Computed values

formula	symmetry	functional	remark	result	experiment
MnPtCu intermetallic	P3m1	PET-OMat-S (machine-learned potential)	not the ground state	shear modulus (Hill average) 51.23 GPa; Young's modulus (Hill average) 136.1 GPa; elastic constant C11 205.9 GPa; elastic constant C12 71.27 GPa; elastic constant C13 101.7 GPa; elastic constant C33 235.9 GPa	-
In8N7As	Fmm2	GFN1-xTB (tight binding)	-	shear modulus (Hill average) 26.15 GPa; Young's modulus (Hill average) 69.94 GPa; Poisson's ratio (Hill average) 0.337; Vickers hardness (empirical estimate) 3.949 GPa; longitudinal speed of sound in a polycrystal 4.137 km/s; transverse speed of sound in a polycrystal 2.050 km/s	-
GaP	R-3m	PET-MAD-S 1.6 (machine-learned potential)	-	shear modulus (Hill average) 50.72 GPa; Young's modulus (Hill average) 124.9 GPa; energy relative to the wurtzite structure 123.0 meV/atom; Poisson's ratio (Hill average) 0.231; Vickers hardness (empirical estimate) 7.658 GPa; longitudinal speed of sound in a polycrystal 5.930 km/s	GaP (F-43m): Young's modulus 142 GPa, Poisson's ratio 0.305 (298 K), Knoop hardness 950 kgf/mm² (25 g load, orientation-dependent), longitudinal speed of sound 6.3 km/s; GaP (zincblende, F-43m): shear modulus 58 GPa (isotropic polycrystal average)
TaSi4C5	P3m1	PET-OMat-S (machine-learned potential)	-	shear modulus (Hill average) 126.1 GPa; Young's modulus (Hill average) 313.0 GPa; elastic constant C11 418.7 GPa; elastic constant C12 97.76 GPa; elastic constant C13 78.24 GPa; elastic constant C33 466.7 GPa	-